Calculations on a 2D sheet of BiSbSTe₂ (ε_biax = -1% in plane) with DFT-PBE yield a strain energy per atom of 1.904 meV atom⁻¹ and a mean normal membrane stress (tension positive) of -0.861 N/m. With DFT-r2SCAN, we obtain for monoclinic In₂Ga₃Al₃N₈ in Pm, #6 (Pm ordering, 67% unlike pairs) a total energy with respect to the Pm configuration with 60% unlike-atom pairs of -0.760 meV atom⁻¹.